Li14Cd2O9 [P-3] by r²SCAN → V_zz(Cd) -8.71 ×10²¹ V/m², EFG asymmetry parameter η at the Cd site 0.00
La2ScCu2 [P4/mbm] by r²SCAN → V_zz(La) -4.34 ×10²¹ V/m², EFG asymmetry parameter η at the La site 0.12, absolute value of eQV_zz/h at the lanthanum nucleus 21.6 MHz, highest pure quadrupole resonance frequency of lanthanum 4.62 MHz, V_zz(Sc) -0.19 ×10²¹ V/m², EFG asymmetry parameter η at the Sc site 0.00
SrNiP2 [Cmcm] by r²SCAN → V_zz(Sr) -0.82 ×10²¹ V/m², EFG asymmetry parameter η at the Sr site 0.79, absolute value of eQV_zz/h at the strontium nucleus 6.07 MHz, highest pure quadrupole resonance frequency of strontium 0.958 MHz, V_zz(Ni) -2.09 ×10²¹ V/m², EFG asymmetry parameter η at the Ni site 0.18
YAgAs2 [Pnma] by r²SCAN → V_zz(Y) 4.39 ×10²¹ V/m², EFG asymmetry parameter η at the Y site 0.15, V_zz(Ag) 0.32 ×10²¹ V/m², EFG asymmetry parameter η at the Ag site 0.41
NbNi4Al5 [P4/mmm] by r²SCAN → V_zz(Nb) 5.85 ×10²¹ V/m², EFG asymmetry parameter η at the Nb site 0.00, absolute value of eQV_zz/h at the niobium nucleus 45.3 MHz, highest pure quadrupole resonance frequency of niobium 7.54 MHz
cubic potassium perchlorate [F-43m] by r²SCAN → V_zz(K) 0.00 ×10²¹ V/m², V_zz(Cl) 0.00 ×10²¹ V/m², V_zz(O) 19.3 ×10²¹ V/m², EFG asymmetry parameter η at the O site 0.00, absolute value of eQV_zz/h at the oxygen nucleus 12.0 MHz, highest pure quadrupole resonance frequency of oxygen 3.59 MHz
Sr2Pt4InBi3 [P-4m2] by r2SCAN+rVV10 → V_zz(Sr) -0.66 ×10²¹ V/m², EFG asymmetry parameter η at the Sr site 0.77, absolute value of eQV_zz/h at the strontium nucleus 4.88 MHz, highest pure quadrupole resonance frequency of strontium 0.772 MHz, V_zz(In) -3.97 ×10²¹ V/m², EFG asymmetry parameter η at the In site 0.00
Chevrel-phase BiMo6Se8 by r²SCAN → V_zz(Bi) 5.25 ×10²¹ V/m², EFG asymmetry parameter η at the Bi site 0.00, absolute value of eQV_zz/h at the bismuth nucleus 53.6 MHz, highest pure quadrupole resonance frequency of bismuth 8.93 MHz, V_zz(Mo) -2.81 ×10²¹ V/m², EFG asymmetry parameter η at the Mo site 0.85
K3Pb2US6 [C2/m] by r2SCAN+rVV10 → V_zz(Pb) -0.45 ×10²¹ V/m², EFG asymmetry parameter η at the Pb site 0.67
Ca4In2Al [R-3m] by r²SCAN → V_zz(In) -0.86 ×10²¹ V/m², EFG asymmetry parameter η at the In site 0.00, absolute value of eQV_zz/h at the indium nucleus 16.1 MHz, highest pure quadrupole resonance frequency of indium 2.69 MHz, V_zz(Al) 0.13 ×10²¹ V/m², EFG asymmetry parameter η at the Al site 0.00
La2YFeBi [P4/mmm] by r2SCAN+rVV10 → V_zz(La) 30.3 ×10²¹ V/m², EFG asymmetry parameter η at the La site 0.56, absolute value of eQV_zz/h at the lanthanum nucleus 151 MHz, highest pure quadrupole resonance frequency of lanthanum 31.2 MHz, V_zz(Y) -16.5 ×10²¹ V/m², EFG asymmetry parameter η at the Y site 0.00
Be4B6O12S [I-43m] by r²SCAN → V_zz(Be) -0.012 ×10²¹ V/m², EFG asymmetry parameter η at the Be site 0.00, absolute value of eQV_zz/h at the beryllium nucleus 0.015 MHz, highest pure quadrupole resonance frequency of beryllium 0.007 MHz, V_zz(B) 0.022 ×10²¹ V/m², EFG asymmetry parameter η at the B site 0.00
MnCo3Ga4 [P4/mmm] by r²SCAN → V_zz(Mn) 2.80 ×10²¹ V/m², EFG asymmetry parameter η at the Mn site 0.00, absolute value of eQV_zz/h at the manganese nucleus 22.4 MHz, highest pure quadrupole resonance frequency of manganese 6.71 MHz
CsAcTiS4 [P2_1/m] by r2SCAN+rVV10 → V_zz(Cs) 4.56 ×10²¹ V/m², EFG asymmetry parameter η at the Cs site 0.11, absolute value of eQV_zz/h at the cesium nucleus 0.378 MHz, highest pure quadrupole resonance frequency of cesium 0.081 MHz, V_zz(Ac) 19.3 ×10²¹ V/m², EFG asymmetry parameter η at the Ac site 0.49
CuOF2 [C2/m] by r2SCAN+rVV10 → V_zz(Cu) -18.1 ×10²¹ V/m², EFG asymmetry parameter η at the Cu site 0.18, absolute value of eQV_zz/h at the copper nucleus 96.2 MHz, highest pure quadrupole resonance frequency of copper 48.4 MHz, V_zz(O) 14.3 ×10²¹ V/m², EFG asymmetry parameter η at the O site 0.02
C5H9N2O8Tb [C222_1] by r2SCAN+rVV10 → V_zz(N) -5.07 ×10²¹ V/m², EFG asymmetry parameter η at the N site 0.48, absolute value of eQV_zz/h at the nitrogen nucleus 2.51 MHz, highest pure quadrupole resonance frequency of nitrogen 2.18 MHz
Zr2PN [P6_3/mmc] by r²SCAN → V_zz(N) -0.04 ×10²¹ V/m², EFG asymmetry parameter η at the N site 0.00, absolute value of eQV_zz/h at the nitrogen nucleus 0.020 MHz, highest pure quadrupole resonance frequency of nitrogen 0.015 MHz
LaCu3Si2 [C2/m] by r²SCAN → V_zz(La) -2.33 ×10²¹ V/m², EFG asymmetry parameter η at the La site 0.96, absolute value of eQV_zz/h at the lanthanum nucleus 11.6 MHz, highest pure quadrupole resonance frequency of lanthanum 2.24 MHz
Ba2MgAg4Al3 [P-4m2] by r²SCAN → V_zz(Ba) -2.96 ×10²¹ V/m², EFG asymmetry parameter η at the Ba site 0.13, absolute value of eQV_zz/h at the barium nucleus 16.9 MHz, highest pure quadrupole resonance frequency of barium 8.48 MHz, V_zz(Mg) 1.67 ×10²¹ V/m², EFG asymmetry parameter η at the Mg site 0.00
Mn2RuSn [I-4m2] by r²SCAN → V_zz(Sn) -3.78 ×10²¹ V/m², EFG asymmetry parameter η at the Sn site 0.00
Y5BiSe5 [C2/m] by r2SCAN+rVV10 → V_zz(Bi) 3.08 ×10²¹ V/m², EFG asymmetry parameter η at the Bi site 0.48, absolute value of eQV_zz/h at the bismuth nucleus 31.5 MHz, highest pure quadrupole resonance frequency of bismuth 5.15 MHz
C13H15FN2O3 [P-1] by r2SCAN+rVV10 → V_zz(F) 26.5 ×10²¹ V/m², EFG asymmetry parameter η at the F site 0.02
Rb2OsI2Br4 [Fmmm] by r2SCAN+rVV10 → V_zz(Rb) 1.11 ×10²¹ V/m², EFG asymmetry parameter η at the Rb site 0.95, absolute value of eQV_zz/h at the rubidium nucleus 3.57 MHz, highest pure quadrupole resonance frequency of rubidium 2.03 MHz, V_zz(I) 55.8 ×10²¹ V/m², EFG asymmetry parameter η at the I site 0.22
Ta2Fe3Sn [P6_3/mmc] by r²SCAN → V_zz(Ta) -9.46 ×10²¹ V/m², EFG asymmetry parameter η at the Ta site 0.00, absolute value of eQV_zz/h at the tantalum nucleus 725 MHz, highest pure quadrupole resonance frequency of tantalum 155 MHz, V_zz(Fe) -3.54 ×10²¹ V/m², EFG asymmetry parameter η at the Fe site 0.92
CsCu(SO4)2 [P-1] by r²SCAN → V_zz(Cs) 9.23 ×10²¹ V/m², EFG asymmetry parameter η at the Cs site 0.79, absolute value of eQV_zz/h at the cesium nucleus 0.765 MHz, highest pure quadrupole resonance frequency of cesium 0.153 MHz, V_zz(Cu) -15.9 ×10²¹ V/m², EFG asymmetry parameter η at the Cu site 0.02
Ti4InC2Sb [P-6m2] by r²SCAN → V_zz(Sb) -26.4 ×10²¹ V/m², EFG asymmetry parameter η at the Sb site 0.00, absolute value of eQV_zz/h at the antimony nucleus 346 MHz, highest pure quadrupole resonance frequency of antimony 104 MHz
MnTi2SbO8 [Cmmm] by r2SCAN+U → V_zz(Mn) -8.18 ×10²¹ V/m², EFG asymmetry parameter η at the Mn site 0.52, absolute value of eQV_zz/h at the manganese nucleus 65.3 MHz, highest pure quadrupole resonance frequency of manganese 18.7 MHz, V_zz(Ti) -3.02 ×10²¹ V/m², EFG asymmetry parameter η at the Ti site 0.76
ordered Ba0.75Sr0.25Po [Cmmm] by r2SCAN+rVV10 → V_zz(Sr) 0.22 ×10²¹ V/m², EFG asymmetry parameter η at the Sr site 0.65, absolute value of eQV_zz/h at the strontium nucleus 1.64 MHz, highest pure quadrupole resonance frequency of strontium 0.263 MHz
Sr2Pd3PtIn4 [P-4m2] by r²SCAN → V_zz(Sr) 0.59 ×10²¹ V/m², EFG asymmetry parameter η at the Sr site 0.93, absolute value of eQV_zz/h at the strontium nucleus 4.33 MHz, highest pure quadrupole resonance frequency of strontium 0.668 MHz
Pd5PbSb [P4/mmm] by r²SCAN → V_zz(Pb) -1.37 ×10²¹ V/m², EFG asymmetry parameter η at the Pb site 0.00, V_zz(Sb) -2.22 ×10²¹ V/m², EFG asymmetry parameter η at the Sb site 0.00, absolute value of eQV_zz/h at the antimony nucleus 29.1 MHz, highest pure quadrupole resonance frequency of antimony 8.74 MHz
Ba3ScIrO6 [R-3c] by r²SCAN → V_zz(Ba) 11.9 ×10²¹ V/m², EFG asymmetry parameter η at the Ba site 0.05, absolute value of eQV_zz/h at the barium nucleus 68.0 MHz, highest pure quadrupole resonance frequency of barium 34.0 MHz, V_zz(Sc) -5.74 ×10²¹ V/m², EFG asymmetry parameter η at the Sc site 0.00
EuCrF5 [P2_1/c] by r2SCAN+U → V_zz(Cr) 0.25 ×10²¹ V/m², EFG asymmetry parameter η at the Cr site 0.48, absolute value of eQV_zz/h at the chromium nucleus 0.890 MHz, highest pure quadrupole resonance frequency of chromium 0.462 MHz